Computed values

With MACE-MPA-0 (machine-learned potential), we obtain for Ni5Ge in Cmmm a lowest Γ-point phonon frequency excluding acoustic modes (imaginary reported as negative) of 143.2 cm-1.
Calculations on a monoclinic LaCoAl(1 0 0) slab in P2<sub>1</sub>/c (9.4 Å thick film) with r2SCAN yield an average nearest-neighbour interatomic distance of 2.305 Å, a separation of the film's two opposite outermost atomic planes of 7.628 Å and a smallest interatomic separation of 2.223 Å.
Calculations on the (11-20) surface of KGeVCl6 in P312 (6.5 Å film) with r²SCAN+rVV10 yield a magnetic moment per atom of 0.22 μB per atom.
Calculations on Pt substituting for Rh in Rh3Co in P63/mmc (1 in 18) with PBEsol+DMFT yield a maximum long-time d-shell magnetic moment in the paramagnetic phase of 1.160 μ_B and a max. instantaneous d moment of 1.799 μ_B.
Calculations on an orthorhombic LaGa<sub>2</sub>Al<sub>4</sub>(1 0 0) slab in Cmmm (8.5 Å thick film) with r²SCAN+SOC yield a near-Fermi-level density of states (DOS, window half-width ≈ 0.2 eV) of 0.439 states/eV per atom.
Calculations on Cu2Cr3SbS8 in R-3m with r2SCAN yield a near-Fermi-level density of states (DOS, window half-width ≈ 0.4 eV) of 0.252 states/eV per atom, a spin polarization near E<sub>F</sub> of 28.64 % and a largest single-site spin moment (m<sub>max</sub>) of 2.999 μ_B.
Calculations on a monoclinic Ba<sub>3</sub>TcO<sub>6</sub>(0 1 0) slab in C2/m (12.0 Å thick film) with MACE-MPA-0 (machine-learned potential) yield a surface energy γ of 0.54 J/m2.
Calculations on K2TeI2Br2 in Fmmm with HSE06 yield a mass per unit volume of 3.583 g/cm3, an average nearest-neighbour interatomic distance of 3.015 Å, a lattice parameter a of 8.964 Å, a lattice parameter b of 10.49 Å, a cell length c of 12.21 Å and a mean nearest-neighbour distance of I of 2.952 Å.
With PBEsol, we obtain for Ca2MgO3 in P-3m1 a volume of 12.1 Å3/atom.
With r²SCAN+D3(BJ)+SOC, we obtain for a cubic IrRhZnSi(1 1 0) slab in F-43m (4.2 Å thick film) (remark: doubtful) a near-Fermi-level density of states (DOS, window half-width ≈ 0.2 eV) of 0.589 states/eV per atom.
With HSE06, we obtain for a film, in (110) orientation, of MnFeAl<sub>2</sub> (≈8 Å thick, Fe → Ru substitution at the outermost Fe sites) a near-Fermi-level density of states (DOS, window half-width ≈ 0.2 eV) of 0.338 states/eV per atom, a spin polarization near E<sub>F</sub> of -9.73 % and a largest single-site spin moment (m<sub>max</sub>) of 3.820 μ_B.
With PBEsol, we obtain for Ru substituting for Zr (12-fold site) in Zr5Te4 in I4/m (1 in 15) a substitution energy E<sub>sub</sub> of 1.24 eV.
With HSE06, we obtain for a monoclinic Ga<sub>3</sub>NAsSb(0 1 0) slab in Cm (7.6 Å thick film) an E<sub>vac</sub> − E<sub>CBM</sub> of 3.62 eV.
With PBEsol, we obtain for Au substituting for Pb (next to 5 Se and 1 Te) in Pb5Se2Te3 in Fmmm (1 in 15) a calculated maximum gap around the Fermi energy of 0.345 eV and a calculated energy separation between the highest filled and lowest empty states of 0.000 eV.
Calculations on a tetragonal LaIr<sub>2</sub>In<sub>2</sub>(1 0 0) slab in I4/mmm (6.4 Å thick film) with vdW-DF-cx yield a work function Φ of 3.85 eV.
With r²SCAN+D3(BJ)-ATM, we obtain for a neutral calcium-on-lanthanum antisite in rhombohedral BaCa<sub>2</sub>LaAg<sub>4</sub> in R-3m (32-atom simulation cell, with respect to the elemental phases) an energy of formation of 0.21 eV.